First-principles data

## AlB2-type MgB2 (P6/mmm), (10-11) surface, 6.3 Å film
r²SCAN+rVV10 results
density of states within about 0.2 eV of the Fermi energy: 0.355 states/eV per atom

## NbTi5Si6 (Immm), neutral N_{i} defect, 24-atom cell, from the pure elements
DFT (PBEsol) results
formation energy E_f: -0.3 eV

## ZrNiBi (Cmcm)
r²SCAN+D3(BJ) results
cell length a: 3.277 Å
cell parameter along the b axis: 19.91 Å
lattice constant c: 4.008 Å
mass density: 9.116 g/cc
mean nearest-neighbor separation: 2.611 Å
average spacing between neighboring layers: 9.954 Å

## zinc gallium selenide (P-42m), Bi_{Se} defect, 1 in 16
HSE06 hybrid DFT results
cell length a: 5.510 Å
lattice constant c: 5.741 Å
doped-site bond distance d_avg, averaged over the 3 nearest neighbours: 2.699 Å
change in cell volume per atom: 2.588 %

## MgY4Rh5 (P4/mmm), neutral Y vacancy (14-fold site), 40-atom cell, from the pure elements
HSE06 hybrid DFT results
remark: doubtful: it includes the strain energy of another functional's geometry
formation energy E_f: 4.2 eV

## Zr4InSiC2 (P-6m2)
rev-vdW-DF2 results
density of states within about 0.4 eV of the Fermi energy: 0.362 states/eV per atom

## Mo2VS3Se3 (Cm), two-dimensional crystal, 2 layers
r²SCAN+D3(BJ) results
remark: doubtful
work function Φ: 5.6 eV

## HfZrNbS6 (P312), two-dimensional crystal, 4 layers
HSE06+D3(BJ) results
computed VBM–CBM gap: 0.0 eV

## Ca3WN3 (P63/m), C_{N} defect, 1 in 12
r2SCAN meta-GGA results
cell length a: 7.556 Å
lattice constant c: 5.023 Å
average distance from the dopant site to its nearest neighbor: 1.894 Å
change in cell volume per atom: 0.310 %

## Hf2Mo3Si (P63/mmc), neutral Si_{Hf} defect, 36-atom cell, from the pure elements
r²SCAN+D3(BJ) results
formation energy E_f: 1.6 eV

## alpha-Ti (P63/mmc), Rh substituting for Ti, 1 in 36
r2SCAN meta-GGA results
cell length a: 2.926 Å
lattice constant c: 4.623 Å
doped-site bond distance d_avg, averaged over the 12 nearest neighbours: 2.869 Å
change in cell volume per atom: -0.951 %

## Hf6FeSe2 (P31m), I_{Se} defect, 1 in 6
r2SCAN meta-GGA results
cell length a: 7.532 Å
lattice constant c: 3.464 Å
doped-site bond distance d_avg, averaged over the 9 nearest neighbours: 2.946 Å
change in cell volume per atom: 1.665 %

## Cs2TlSb (P21/m)
DFT-LDA results
remark: doubtful: the gap is so narrow that the bands may be inverted
electron effective mass m*: 0.54 m0

## Sr3Au2Pb4 (C2/m)
MACE-MPA-0 (machine-learned potential) results
average volume per atom: 31 A^3/atom

## (110) Hf5ZrCo4 surface (P4/mmm), 8.9 Å film
r2SCAN meta-GGA results
work function Φ: 4.0 eV

## Ge2SiN4 (I41/amd), Ga_{Ge} defect, 1 in 8
r2SCAN meta-GGA results
cell length a: 5.707 Å
lattice constant c: 8.082 Å
doped-site bond distance d_avg, averaged over the 6 nearest neighbours: 2.035 Å
change in cell volume per atom: 0.513 %

## LuNi4Cd (F-43m), neutral Ni_{Cd} defect, 24-atom cell, from the pure elements
HSE06 hybrid DFT results
remark: doubtful: it includes the strain energy of another functional's geometry
formation energy E_f: 1.0 eV

## (100) thallium gallium diselenide surface (I4/mcm), 8.0 Å film
WC results
remark: doubtful: it includes the strain energy of another functional's geometry
specific surface energy: 0.2 J/m^2

## Li2TeI6 (R-3), two-dimensional crystal, 2 layers
r²SCAN+D3(BJ) results
computed VBM–CBM gap: 2.3 eV

## iron monosilicide, film, in (110) orientation,, about 14 Å thick
PBEsol+SOC results
work function Φ: 5.0 eV

## (11-20) ZrAuGa surface (P-6m2), 8.7 Å film
HSE06 hybrid DFT results
work function Φ: 4.4 eV

## RuNi2Cu (Cm), Ag_{Cu} defect, 1 in 9
GAM results
density of states within about 0.4 eV of the Fermi energy: 1.300 states/eV per atom
degree of spin polarisation around EF: -33.23 %
largest local spin magnetic moment μ_spin: 0.735 μB

## V4In2CN (P-3m1), O substituting for N, 1 in 4
r²SCAN+SOC results
density of states within about 0.4 eV of the Fermi energy: 0.775 states/eV per atom

## Y5ZrN6 (C2/m), O_{N} defect (site 1 of 2), 1 in 18
rVV10 results
remark: doubtful: it includes the strain energy of another functional's geometry
ΔE_sub: -2.7 eV

## Mg2AuAg (P4/mmm), Ca_{Mg} defect, 1 in 16
HSE06 hybrid DFT results
density of states within about 0.4 eV of the Fermi energy: 0.260 states/eV per atom

## Y6Sb5Se (C2/m)
MACE-MPA-0 (machine-learned potential) results
ΔEf: -1.3 eV/atom

## AgBi2S3Cl (P21/m), (010) surface, 7.9 Å film
DFT (PBEsol) results
computed minimum vertical band gap: 0.949 eV

## sodium hydrogen sulfide (R3m)
DFT (PBEsol) results
ΔEf: -0.7 eV/atom
lab value: NaHS (II, R-3m): formation enthalpy -56.5 kcal/mol

## Hf2ZrSn2S10 (Cm), neutral Zr_{Sn} defect (site 2 of 2), 30-atom cell, from the pure elements
HSE06+D3(BJ) results
remark: doubtful: it includes the strain energy of another functional's geometry
formation energy E_f: -3.8 eV

## (101) RhNi2Zn3 surface (P4/mmm), 8.3 Å film
r2SCAN meta-GGA results
work function Φ: 4.4 eV

## Sc6Zn2Cd3Si (Amm2)
MACE-MPA-0 (machine-learned potential) results
incompressibility: 64 GPa

## PbGeI4 (C2/m), two-dimensional crystal, 4 layers
HSE06 hybrid DFT results
remark: doubtful
hole conductivity effective mass (directional harmonic mean): 1.523 m0